B2GP-PLYP-D3(BJ)//ωB97X-D3(BJ) gives the gas-phase dissociation Rh(acac)3 → Rh(acac)2 + acac (acac: acetylacetonato) (remark: not checked against measurements) a bond dissociation energy at 0 K of 3.13 eV.
PBE0-D3(BJ)//ωB97X-D3(BJ) predicts that cleavage of the WCl₄(OH₂)–O bond in gas-phase WOCl₄(OH₂) (remark: not checked against measurements) has a bond dissociation energy at 0 K of 5.83 eV.
r2SCAN-D4//ωB97X-D3(BJ) predicts that the gas-phase dissociation MeCp → C6H6 (SMILES CC1=CC=C[C]1) + H (parent molecule: methylcyclopentadienyl radical) (remark: not checked against measurements) has a bond dissociation energy at 0 K of 4.69 eV.
B2GP-PLYP-D3(BJ)//ωB97X-D3(BJ) gives the gas-phase dissociation SeHPh → SeH + Ph (remark: not checked against measurements) a bond dissociation energy at 0 K of 3.19 eV.
B2GP-PLYP-D3(BJ)//ωB97X-D3(BJ) gives gas-phase InCl₂(OH) fragmentation yielding InCl₂ and OH (remark: not checked against measurements) a bond dissociation energy at 0 K of 3.43 eV.
B2GP-PLYP-D3(BJ)//ωB97X-D3(BJ) predicts that the gas-phase dissociation Sn(vinyl)2 → Sn(vinyl) + C2H3 (remark: not checked against measurements) has a bond dissociation energy at 0 K of 2.83 eV.
r2SCAN-D4//ωB97X-D3(BJ) predicts that the gas-phase dissociation MoOCl(OiPr) → MoOCl + OiPr (remark: not checked against measurements) has a bond dissociation energy at 0 K of 4.13 eV.
ωB97M-V//ωB97X-D3(BJ) gives the gas-phase dissociation NbCl3 → NbCl2 + Cl (remark: not checked against measurements) a bond dissociation energy at 0 K of 4.32 eV.
r2SCAN-D4//ωB97X-D3(BJ) predicts that the gas-phase dissociation Ti(OEt) → Ti + OEt (remark: not checked against measurements; a ground state's spin is unsure; a structure keeps a stray imaginary mode) has a bond dissociation energy at 0 K of 4.51 eV.
B2GP-PLYP-D3(BJ)//ωB97X-D3(BJ) predicts that cleavage of the HCN–H bond in gas-phase HCNH (parent molecule: iminomethyl radical) (remark: not checked against measurements) has a bond dissociation energy at 0 K of 0.70 eV.
ωB97M-V//ωB97X-D3(BJ) gives the gas-phase dissociation Htriaz → (CH3)2CHNN + NHiPr (parent molecule: 1,3-diisopropyltriazene) (remark: not checked against measurements) a bond dissociation energy at 0 K of 1.97 eV.
PBE0-D3(BJ)//ωB97X-D3(BJ) predicts that cleavage of the Ga(AsH₃)–Cl bond in gas-phase GaCl(AsH₃) (remark: not checked against measurements) has a bond dissociation energy at 0 K of 4.63 eV.